Computed values

Q: What does r²SCAN+rVV10 give for monoclinic MnFeSe2I (No. 12)?
A: The formation energy is -0.50 eV per atom.

Task: estimate the r2SCAN meta-GGA result for cubic La4RhH8 (No. 221).
Answer: formation energy -0.58 eV per atom

Task: estimate the r²SCAN+rVV10 result for triclinic Au4(Se2)2(S2O6)Se2 (No. 2).
Answer: formation energy -0.53 eV per atom

Task: estimate the r2SCAN meta-GGA result for LaSc2Ge3 (P-1).
Answer: formation energy -0.85 eV per atom

Task: estimate the r²SCAN+U+rVV10 result for triclinic Mo4SeF16 (No. 2).
Answer: formation energy -2.55 eV per atom

Task: estimate the r²SCAN+rVV10 result for monoclinic YAl3Se6 (No. 15).
Answer: formation energy -1.26 eV per atom

Q: What does r2SCAN meta-GGA give for cubic TmPt5 (No. 216)?
A: The formation energy is -0.68 eV per atom.

Task: estimate the r2SCAN meta-GGA result for hexagonal BaZnGe (No. 194).
Answer: formation energy -0.60 eV per atom